Computed values

Zr$_{4}$In$_{5}$ (No. 139), (110)-oriented surface by r2SCAN meta-GGA → surface energy per unit area 1.32 J/m²
ordered AlSb$_{0.5}$As$_{0.5}$ (No. 122), (103)-oriented surface by r2SCAN+rVV10 → surface energy per unit area 1.01 J/m²
BaMgCrF$_{7}$ (No. 14), (100)-oriented surface by r2SCAN+U → surface energy per unit area 0.58 J/m²
BeZnSi$_{2}$P$_{4}$ (No. 121), (103)-oriented surface by r2SCAN meta-GGA → surface energy per unit area 1.19 J/m²
thortveitite-type dicalcium diarsenate (No. 12), (111)-oriented surface by r2SCAN meta-GGA → surface energy per unit area 0.82 J/m²
NbCrSi (P-62m), (10-11) surface by r2SCAN meta-GGA → surface energy per unit area 2.47 J/m²
Sr2CaBN3 (P4/mmm), (110) surface by r2SCAN meta-GGA → surface energy per unit area 0.55 J/m²
Ta2PtBe2 (P4/mbm), (101) surface by r2SCAN meta-GGA → surface energy per unit area 3.20 J/m²
Nd$_{5}$CuBi$_{3}$ (No. 193), (10-10)-oriented surface by r2SCAN+rVV10 → surface energy per unit area 0.94 J/m²
Cd3BeTe4 (I-42m), (110) surface by r2SCAN+rVV10 → surface energy per unit area 0.41 J/m²
Li2BaGeTe4(310) surface (I-42m) by r2SCAN meta-GGA → surface energy per unit area 0.38 J/m²
KNbO3 (Pm-3m), (100) surface by r2SCAN meta-GGA (remark: may be polar) → surface energy per unit area 1.01 J/m²
BaMgCoN$_{2}$ (No. 12), (20-1)-oriented surface by r2SCAN meta-GGA → surface energy per unit area 0.38 J/m²
Mo$_{5}$Cr$_{11}$ (No. 6), (001)-oriented surface, without spin polarization by DFT-LDA → surface energy per unit area 3.67 J/m²
NbMo$_{6}$ (No. 166), (11-26)-oriented surface by r2SCAN meta-GGA → surface energy per unit area 3.32 J/m²
Li$_{2}$HfN$_{2}$ (No. 164), (0001)-oriented surface by r2SCAN meta-GGA → surface energy per unit area 0.52 J/m²
Ti$_{4}$WIr$_{3}$ (No. 229), (321)-oriented surface by r2SCAN meta-GGA → surface energy per unit area 2.61 J/m²
Y$_{6}$Se$_{2}$S (No. 14), (011)-oriented surface by r2SCAN meta-GGA → surface energy per unit area 1.07 J/m²
NbBr$_{2}$Cl$_{2}$ (No. 71), (011)-oriented surface by r2SCAN+rVV10 → surface energy per unit area 0.12 J/m²
InTi$_{3}$N$_{2}$ (No. 194), (10-10)-oriented surface by r2SCAN meta-GGA → surface energy per unit area 1.58 J/m²
Ho3Fe4Ge4 (Immm), (011) surface by r2SCAN meta-GGA → surface energy per unit area 1.32 J/m²
B3 magnesium telluride, (110)-oriented surface by r2SCAN+rVV10 → surface energy per unit area 0.47 J/m²
Sr$_{2}$Al$_{6}$O$_{11}$ (No. 58), (010)-oriented surface by r2SCAN+rVV10 → surface energy per unit area 1.77 J/m²
K$_{3}$Tb(PO$_{4}$)$_{2}$ (No. 11), (100)-oriented surface by r2SCAN meta-GGA → surface energy per unit area 0.43 J/m²
PbPr2S4(100) surface (I-42d) by r2SCAN+rVV10 (remark: may be polar) → surface energy per unit area 0.94 J/m²
MnFe$_{4}$Ga (No. 156), (11-20)-oriented surface by r2SCAN meta-GGA → surface energy per unit area 1.93 J/m²
NdAlGe (I41md), (101) surface by r2SCAN meta-GGA → surface energy per unit area 1.16 J/m²
Ca$_{2}$BiO$_{4}$ (No. 55), (221)-oriented surface by r2SCAN+rVV10 (remark: perhaps lowered by a distortion) → surface energy per unit area 0.82 J/m²
ThGe2 (Cmcm), (111) surface by r2SCAN meta-GGA → surface energy per unit area 0.94 J/m²
Nb8Ru (Fmmm), (100) surface by r2SCAN+rVV10 → surface energy per unit area 2.64 J/m²
Ca$_{3}$SnTe$_{4}$ (No. 123), (210)-oriented surface by r2SCAN meta-GGA → surface energy per unit area 0.44 J/m²
Sc4CoPt (I422), (211) surface by r2SCAN meta-GGA → surface energy per unit area 1.40 J/m²